{"compound": "AgTi6Nb3O20", "space_group": "C2", "method": "HSE06", "E_f [eV atom⁻¹]": -2.85}